First-principles data

- cyclic C(CH3)N(CH3)SiN(CH3) adsorbed on the Co(0001) surface: rev-vdW-DF2 shortest C–Co bond length between adsorbate and surface 2.05 Å, shortest N–Co bond length between adsorbate and surface 2.01 Å, shortest Si–Co bond length between adsorbate and surface 2.24 Å, r(C–C) within the adsorbate 1.51 Å, largest C-N bond length inside the adsorbate 1.47 Å, intra-adsorbate N–Si bond length 1.87 Å
- reduced-density amorphous InGaZnO4 (ρ = 5.53 g cm⁻³), O atom (bonded to 2 Ga and 1 Zn; 3.28 Å from the defect) at interstitial H (charge -1; as H on metal; nearest metals Zn at 1.6 Å, Zn at 1.7 Å, Zn at 2.5 Å, Zn at 2.9 Å and Zn at 3.1 Å): LAK on r2SCAN geometries (remark: such values missed their lab check; a learned potential made the glass; usually not the lowest form at this charge; includes a lasting rearrangement of the glass) C_Q(¹⁷O) 4.70 MHz
- Ru(C6H6)(chd) adsorbed on Ru(0001) precovered with 10.1 H per nm², 1.59 nm² cell, chd: 1,3-cyclohexadiene: rev-vdW-DF2 (remark: this method missed its lab check on clean surfaces; the search may have missed a lower arrangement of the layer) ΔE_ads (negative for stable adsorption) -1.45 eV, shift in adsorption energy vs. the clean surface (positive if weaker) 0.31 eV
- bare NiAl(110), B atom (bonded to 3 H, and to 2 Ni and Al of the surface) of intact adsorbed BH3, coverage 1.08 per nm²: r2SCAN ΔSCF on r2SCAN+rVV10 geometries (remark: its lab check passed, but had no case like this) B 1s core-electron binding energy (CEBE) from EF on a scale anchored to one measured line 188.02 eV
- dried a-SiO2 with strained, exposed Si atoms and 1.4 free OH groups per nm², C atom (in C2H5O; bonded to 3 H and C) of reacted Si(OEt)4 (split into C6H15O3Si (on O) and C2H5O (on Si)), coverage 0.69 × 10¹⁴ cm⁻²: r2SCAN+rVV10 (remark: one small patch, and a learned potential made the glass; the surface is metastable, as it has a lower form; other products may be lower) bond length d(C-H) 1.09 Å, bonded C–C distance 1.51 Å, z coordinate relative to the highest non-hydrogen atom of the slab without adsorbate 1.0 Å
- transition state of the gas-phase oxygen transfer VOCl3 + CO → VCl3 + CO2, singlet pathway: ωB97X-D3(BJ) (remark: spin-contaminated) V-O distance (breaking bond) 1.67 Å, MBO of the breaking V–O bond 1.40, r_C–O (forming bond) 1.70 Å, Mayer bond order (MBO) of the C–O bond being formed 0.50
- P21/c Hf0.5Zr0.5O2 with 3.12% of the cations replaced by Ca, charge-balanced by O vacancies at 1.56% site concentration, polar-phase (001) in-plane lattice, ε∥ = -1%, this phase in its lowest-energy epitaxial orientation, single quasirandom Zr16Hf15CaO63 supercell: DFT-r2SCAN (remark: not checked against measurements) energy relative to the polar orthorhombic Pca2_1 film -37.4 meV per formula unit
- amorphous mixed oxide of indium, gallium and zinc in the atomic proportions 2:1:1, In atom (bonded to 5 O; to 4 O without the defect; 3.26 Å from the defect) at an O vacancy holding one H (charge -1; as H on metal; the missing O was bonded to 3 In and 1 Zn; nearest metals In at 2.0 Å, In at 2.1 Å, Zn at 2.3 Å, In at 2.5 Å and Zn at 3.3 Å): LAK on r2SCAN geometries (remark: such values missed their lab check, which had only other elements; a learned potential made the glass; it may ionize in a larger cell; metals trap two of the electrons, and in HSE06 such forms are almost never as stable as charge +1; includes a lasting rearrangement of the glass) ¹¹⁵In NQCC (C_Q) -165 MHz
- C2H4 adsorbate on the clean (110) face of rutile-structured SnO2, molecular adsorption, coverage 0.78 nm⁻²: HSE06-D3//r2SCAN+rVV10 (remark: depends on the slab's thickness) binding energy to the surface (negative if bound) -1.80 eV
- the fifth transition state in the aqueous cleavage of the Si-N bond of Si(NH2)F2-N(SiH3)2 (a cluster model of silicon nitride) by water (helped by H3PO4), 3 further explicit waters, etchant at 1 mol/L, associative path; at this point: H transfer: ωB97M-V/SMD//B3LYP-D4 Si–N(leaving group) Wiberg bond index 0.61, q_IAO(central Si) 1.91 e, IAO charge on the leaving N -1.22 e
- SiH4 on Si(100)-(2×1) with each dimer atom capped by a single H, molecular adsorption, coverage 0.85 nm⁻²: rev-vdW-DF2//r2SCAN+rVV10 (remark: not checked against measurements) binding energy to the surface (negative if bound) -0.20 eV
- wurtzite Al0.67Sc0.33N with 2.08% Hf on the cation sublattice and 2.08% C on the anion sublattice, fully relaxed Al31Sc16HfCN47 supercell, one special quasi-random structure: r2SCAN+rVV10 average Born dynamical charge of N transverse to the c axis -2.79 e, mean c-axis Born effective charge of N -2.96 e, average Born dynamical charge of C transverse to the c axis -2.51 e, mean c-axis Born effective charge of C -3.39 e
- amorphous Al2O3 with 7.2×10¹⁴ OH/cm², reaction O-[C4H12NSi]* + MoCl5 → O-MoCl4* + [C4H12NSi]Cl at a full inhibitor layer of bis(dimethylamino)dimethylsilane (bound by SiMe2(NMe2)2 + H* → SiC4H12N* + C2H7N; 1.8 per nm²), less one molecule per cell,, supercell area 1.11 nm², p_gas = 10 Pa: transition-state theory on rev-vdW-DF2//r2SCAN+rVV10 (remark: not checked against measurements; an unconfirmed saddle; one patch of a glass that a learned potential made; other bonds change too; the slab has a lower form; with estimated vibrations) log10 of the net rate per site in s⁻¹ at 250 °C, for this reaction in the absence of competing ones 4.1, log10 of the net rate per site in s⁻¹ at 400 °C, for this reaction in the absence of competing ones 3.9, log10 of the net rate per site in s⁻¹ at 550 °C, for this reaction in the absence of competing ones 3.4
- the reaction Ir(EtCp)(chd)* → Ir(chd)* + (EtCp)* on Ir(111) precovered with 1.2 (EtCp) per nm², 1.61 nm² cell, chd: 1,3-cyclohexadiene: RPBE//rev-vdW-DF2 (remark: any barrier to entering the layer is left out; DFT didn't follow the whole path; the saddle is mainly another motion than the bond's breaking) transition-state energy relative to the gas-phase reactant 2.51 eV
- amorphous mixed oxide of indium, gallium and zinc in the atomic proportions 1:2:1, O atom (bonded to 2 In and 1 Ga at 1.86 to 2.13 Å) (the higher in coupling of 2 such), quenched, defect-free, sample ID 4: HSE06 on r2SCAN geometries (remark: such values missed their lab check; a learned potential made the glass) C_Q(¹⁷O) 6.89 MHz
- N-covered W(110) surface (atomic N adlayer), periodic surface cell of 1.14 square nanometres: optB88-vdW//rev-vdW-DF2 (remark: the surface itself rearranges; a forced packing, past saturation) integral formation energy per adsorbate at 16.7 nm⁻², referred to gaseous N2 -0.92 eV
- Cs adatom on a freestanding 2H-WS2 monolayer: DFT-HSE06 (remark: a shallow level, mostly set by the cell's size; depends on the cell's size; such values missed their lab check) charge-state transition level (0/1+) referenced to the VBM 1.92 eV, charge-state transition level (0/1+) under the CBM 0.44 eV, (+1/0) charge transition level relative to the vacuum level -4.19 eV
- gas-phase dissociative ionization e⁻ + SiMe2(vinyl) → SiMe2⁺ + C2H3 + 2 e⁻: CCSD(T)//ωB97X-D3(BJ) (remark: not checked against measurements) reaction threshold energy from thermochemistry at 0 K 10.93 eV
- unsupported (101) nanosheet comprising 5 cationic layers of t-HfO2 (P42/nmc), indices defined for lattice constants 3.6, 3.6, 5.2 Å, nothing adsorbed: r2SCAN+rVV10 (remark: not checked against measurements; it may have no barrier to the lower form; only metastable) average nearest-neighbour bond length in cation plane 1 counted inwards from the surface (mean of upper and lower faces) 2.155 Å, average nearest-neighbour bond length in cation plane 2 counted inwards from the surface (mean of upper and lower faces) 2.150 Å, average nearest-neighbour bond length in cation plane 3 counted inwards from the surface (mean of upper and lower faces) 2.151 Å
- oxygen vacancy (V_O) close to the interface between amorphous HfO2 and amorphous InGaZnO4, 6.7 Å into the amorphous InGaZnO4 from interface 2, total charge 0, reaction: the O vacancy + H2 → 2 H on its cations: r2SCAN + transition-state theory with a kT/h prefactor (remark: one path at one site in one model; may include a change elsewhere in the stack; the reactants have a lower arrangement; not checked against measurements) order of magnitude, log10(k/s⁻¹), of the forward rate with zero-point vibrational energy correction at 125 °C 4.5, order of magnitude, log10(k/s⁻¹), of the forward rate with zero-point vibrational energy correction at 400 °C 8.1
- WF6 + Al(C2H5)3 → W(C2H5)F5 + Al(C2H5)2F ligand-exchange transition state in the gas phase, singlet pathway: ωB97X-D3(BJ) W-F distance (breaking bond) 1.94 Å, MBO of the breaking W–F bond 0.70, Al-C distance (breaking bond) 2.00 Å, MBO of the breaking Al–C bond 0.89, r_W–C (forming bond) 3.29 Å, Mayer bond order (MBO) of the W–C bond being formed 0.19
- gas-phase ion-pair formation e⁻ + CoCp(CO)(N2) → Co(CO)(N2)⁺ + Cp⁻ + e⁻: B2GP-PLYP-D3(BJ)//ωB97X-D3(BJ) (remark: not checked against measurements; a ground state's spin is unsure) reaction threshold energy from thermochemistry at 0 K 8.79 eV
- reaction N2H4* + F* → NH2NH* + HF* on the Mo(111) surface: harmonic transition-state theory on rev-vdW-DF2 (remark: this method missed its lab check on barriers) log10 of the reverse rate coefficient in s⁻¹ per surface site at 300 °C, for unit coverages of the reacting species 10.4
- near-interface Ga vacancy with added H in an amorphous HfO2/amorphous InGa3Zn2O8 stack, z = 3.0 Å into amorphous InGa3Zn2O8, with z = 0 at interface 1: HISS (remark: one site in one model; the passivant doesn't stay bonded at the defect; includes a wider rearrangement of the stack; its depth differs with its charge; the same calculation in HSE06 missed its lab check) ε(+1/-2) − E_VBM, a-InGa3Zn2O8 2.47 eV